DFT results

Formula; System; Method; Remark; Binding energy (positive if bound) relative to interstitial H 5.7 Å into the GaN (Fermi level at the CBM of GaN) [eV]
nitrogen vacancy with an added hydrogen atom near the interface of SiO2 deposited on GaN(1-100); depth in GaN = 0.5 Å, relative to interface 1; HSE06; "one site in one model; not checked against measurements"; 1.67